Calculated properties

crystal	symmetry	case	theory	remark	result
wurtzite GaN	P63mc	Si on Ga's site next to Zn on Ga's site, charge 0, atom: Zn with 4 N at 2.00 to 2.10 Å, part of the defect	DFT (r2SCAN)	-	QTAIM atomic charge of Zn in the ground state 1.10 e
orthorhombic IrSi	Pnma, No. 62	zinc diffusing by the vacancy mechanism, Si sublattice, paired with V_Si, lattice parameters b < a < c	DFT (r2SCAN)	-	QTAIM charge of Zn in the ground-state configuration 0.50 e; magnetic moment of Zn in the lowest-energy state 0 μ_B; relaxation volume in the lowest-energy state -2.1 Å3; nearest zinc-iridium separation in the lowest-energy state 2.54 Å; nearest zinc-silicon separation in the lowest-energy state 2.62 Å
amorphous Ru50Ti50 with one Ti atom replaced by Zn	-	mean across local environments, one per site	DFT (r2SCAN)	a learned potential made the glass	net atomic charge of Zn from Bader analysis -0.09 e; Zn Bader volume 13.2 Å3; atomic magnetic moment of Zn 0 μ_B; NN distance around Zn 2.56 Å
cubic NbC	Fm-3m, No. 225	zinc diffusing by the vacancy mechanism, occupying the C lattice site, associated with a missing C atom	DFT (r2SCAN)	-	QTAIM charge of Zn in the ground-state configuration -0.73 e; magnetic moment of Zn in the lowest-energy state 0 μ_B; relaxation volume in the lowest-energy state 9.5 Å3; nearest zinc-niobium separation in the lowest-energy state 2.44 Å; nearest zinc-carbon separation in the lowest-energy state 3.17 Å
distorted form of the adsorbate-free c-TaN(100) surface	-	Zn atom (bonded to 2 C, and to N and 2 Ta of the surface) of intact adsorbed ZnEt2, adsorbed at an areal density of 0.65/nm²	r²SCAN on r²SCAN+rVV10 geometries	the thin slab distorts; the surface is metastable, as it has a lower form	atoms-in-molecules (AIM) charge on Zn in the ground state 0.80 e; atoms-in-molecules (AIM) charge on Zn with the core vacancy present and its charge counted 1.16 e; Bader electrons gained by the adsorbate upon core-hole creation (overestimates the charge transfer) 0.59
interstitial Zn in amorphous Si2N2O	-	charge state +2, averaged over the lowest-energy site in each cell	DFT (r2SCAN)	a learned potential made the glass; the guest binds to a flaw of the glass in some cells	net atomic charge of Zn from Bader analysis 1.25 e; total spin moment M_tot 0.0 μ_B
hydroxylated wurtzite ZnO(0001) surface with 5.6 OH per nm² in bridge sites	-	surface Zn atom (bonded to 4 O; 1.3 Å below the adsorbate-free surface's top heavy atom; one of 2 alike) beside reacted iPrOH (split into C3H7O (on Zn) and H (on O)), adsorbed at an areal density of 0.92/nm²	r²SCAN on r²SCAN+rVV10 geometries	the slab has an unscreened polarization field; other products may be lower	atoms-in-molecules (AIM) charge on Zn in the ground state 1.29 e; atoms-in-molecules (AIM) charge on Zn with the core vacancy present and its charge counted 1.86 e
diamond(111)-H, every outermost C atom singly capped by H	-	Zn atom (in C2H5Zn; bonded to C, and to C of the surface) of the adsorbed product of the step C-H* + ZnEt2 → C-ZnEt* + C2H6, adsorbed at an areal density of 1.14/nm²	r²SCAN on r²SCAN+rVV10 geometries	the product may have lower forms	atoms-in-molecules (AIM) charge on Zn in the ground state 0.74 e; atoms-in-molecules (AIM) charge on Zn with the core vacancy present and its charge counted 1.22 e; Bader electrons gained by the adsorbate upon core-hole creation (overestimates the charge transfer) 0.32
zincblende ZnSe	F-43m, No. 216	hydrogen–vacancy defect pair (H(i)–v(Se)), charge +1, atom: Zn with 3 Se at 2.37 Å, 3.0 Å from the defect	DFT (r2SCAN)	-	QTAIM atomic charge of Zn in the ground state 0.77 e; defect-induced change in the Bader charge on zinc -0.03 e
amorphous InGaZnO4 with 6.9 OH per nm²	-	Zn atom (bonded to 2 C, and to O of the surface) of intact adsorbed ZnEt2, coverage 0.43 per nm²	r²SCAN on r²SCAN+rVV10 geometries	one small patch, and a learned potential made the glass; the surface is metastable, as it has a lower form	atoms-in-molecules (AIM) charge on Zn in the ground state 0.86 e; atoms-in-molecules (AIM) charge on Zn with the core vacancy present and its charge counted 1.42 e; Bader electrons gained by the adsorbate upon core-hole creation (overestimates the charge transfer) 0.15
sphalerite (ZnS)	-	vacancy–vacancy defect pair (v(S)–v(S)), net charge -2 e	DFT (r2SCAN)	the vacancy's electrons may be shared out unevenly	Bader effective charge of an individual Zn atom at a distance of 1.0 Å from the defect center 0.33 e; Zn Bader charge averaged over 2 atoms located 2.2 Å from the center of the defect 0.60 e; Zn Bader charge averaged over 2 atoms located 2.7 Å from the center of the defect 0.62 e; S Bader charge averaged over 2 atoms located 3.0 Å from the center of the defect -0.94 e; Bader effective charge of an individual S atom at a distance of 3.2 Å from the defect center -0.94 e; Bader effective charge of an individual S atom at a distance of 3.4 Å from the defect center -0.96 e